First-principles data

reaction of adsorbed N,N'-dimethylacetamidinate with adsorbed NH₃ to give adsorbed N,N'-dimethylacetamidine and adsorbed NH₂ on Ir(111), HMe-amd: N,N'-dimethylacetamidine, Me-amd: N,N'-dimethylacetamidinate / r2SCAN+rVV10//rev-vdW-DF2 (remark: the same calculation in rev-vdW-DF2 missed its lab check) / barrier height from the separately adsorbed reactants 0.90 eV
surface reaction N₂H₄(ads) + F(ads) → NH₂NH(ads) + HF(ads) on Mo/N-terminated β-Mo₂N(001) / rev-vdW-DF2 (remark: this method missed its lab check; a lower minimum lies just before the saddle) / barrier height from the separately adsorbed reactants 1.05 eV
conversion of adsorbed CH₃CCCCH₂ and adsorbed oxygen into adsorbed CH₃CCCCH and adsorbed OH on Mo(110) / r2SCAN+rVV10//rev-vdW-DF2 (remark: the same calculation in rev-vdW-DF2 missed its lab check) / barrier height from the separately adsorbed reactants 1.20 eV
elementary step WCl₆(ads) + Si(ads) → WCl₅(ads) + SiCl(ads) on tetragonal WSi₂(112) with Si termination / rev-vdW-DF2 (remark: this method missed its lab check) / barrier height from the separately adsorbed reactants 0.76 eV
the reaction C2H2* + O* → CHC* + OH* on W(110) / RPBE//rev-vdW-DF2 / barrier height from the separately adsorbed reactants 1.97 eV
conversion of adsorbed CHCHCCHCHO and adsorbed oxygen into adsorbed CHCHCCHCO and adsorbed OH on Cu(111) / rev-vdW-DF2 (remark: this method missed its lab check) / barrier height from the separately adsorbed reactants 1.12 eV
reaction ScCp2* + H* → Sc(Cp)* + CpH* on Al/Sc-terminated Al3Sc(111) / r2SCAN+rVV10//rev-vdW-DF2 (remark: the same calculation in rev-vdW-DF2 missed its lab check; only an estimate, as no saddle converged) / barrier height from the separately adsorbed reactants 1.40 eV
reaction of adsorbed SiI with adsorbed H to form adsorbed HI and adsorbed Si on Ni-terminated δ-Ni₂Si(100) (unit cell with b < a < c) / RPBE//rev-vdW-DF2 (remark: a bond is so stretched that an adsorbate may be little more than its pieces; a lower path, on which other bonds change too, may exist) / barrier height from the separately adsorbed reactants 1.19 eV
reaction HCl* + O* → OH* + Cl* on Co(0001) / optB88-vdW//rev-vdW-DF2 (remark: the same calculation in rev-vdW-DF2 missed its lab check; the path may rise further; only an estimate, as no saddle converged) / barrier height from the separately adsorbed reactants 0.09 eV
conversion of adsorbed Rh(CH₂CHCH₂)(CO)₂ and adsorbed oxygen into adsorbed Rh(CO)₂ and adsorbed CH₂CH(CH₂)O on Rh(211) / r2SCAN+rVV10//rev-vdW-DF2 (remark: the same calculation in rev-vdW-DF2 missed its lab check; a lower path, on which other bonds change too, may exist; the slab's lower magnetic state isn't used) / barrier height from the separately adsorbed reactants 2.46 eV
reaction Me-amd* + HI* → HMe-amd* + I* on Ru(0001), HMe-amd: N,N'-dimethylacetamidine, Me-amd: N,N'-dimethylacetamidinate / r2SCAN+rVV10//rev-vdW-DF2 (remark: the same calculation in rev-vdW-DF2 missed its lab check) / barrier height from the separately adsorbed reactants 0.16 eV
surface reaction Nb(CH₃)₃Cl₂* + H* → Nb(CH₃)₂Cl₂* + CH₄* on the Si-terminated NbSi₂(101̄2) surface / RPBE//rev-vdW-DF2 / barrier height from the separately adsorbed reactants 0.71 eV